Simulation summary

Crystal & Space group & Functional & Result \\
\hline
intermetallic Y₈Ag₂Ga & C2/m, monoclinic & r2SCAN meta-GGA & dNN(Y–Ag) 2.86 angstrom; dNN(Y–Ga) 3.04 angstrom \\
SrNb₂As₂ (strontium niobium arsenide) & I4/mmm, tetragonal & r2SCAN meta-GGA & dNN(Nb–As) 2.66 angstrom; dNN(Sr–As) 3.31 angstrom \\
Tl₂TbYS₄ (thallium terbium yttrium sulfide) & P2/m, monoclinic & r²SCAN+rVV10 & dNN(Tb–S) 2.75 angstrom; dNN(Y–S) 2.75 angstrom; dNN(Tl–S) 3.21 angstrom \\
intermetallic CaAu₂Al & P6₃/mmc, hexagonal & r2SCAN meta-GGA & dNN(Au–Al) 2.67 angstrom; dNN(Ca–Au) 3.09 angstrom \\